Computed values

IrNi₂InC in P4/mmm, tetragonal by GGA-PBEsol → V/N 12.2 Å³/atom
In2SnGeBi2 in Pm by GGA-PBEsol → mass density 8.802 g/cm3, ⟨dNN⟩ 3.141 Å, average nearest-neighbor distance around Sn (CN = 12) 3.313 Å, average nearest-neighbor distance around Ge (CN = 12) 3.313 Å